Computed values

According to LDA, zinc-blende BeS (F-43m) (+2.4% uniaxial strain along [111], other dimensions held) has an effective mass of electrons of 0.36 mₑ. At the PBEsol level, hafnium tantalum nitride (HfTaN$_2$) (P-3m1, No. 164) shows a DOS within ~0.2 eV of E$_F$ of 0.405 states/eV per atom, an avg. Fermi velocity v$_F$ of 4.968 10⁵ m/s, a ħω_p (directional average) of 5.441 eV, an in-plane Drude plasma frequency of 6.003 eV, an ω$_p$ ∥ c of 4.092 eV and a mean ρ$_0$ × λ over crystal directions of 9.847 10⁻¹⁶ Ω m².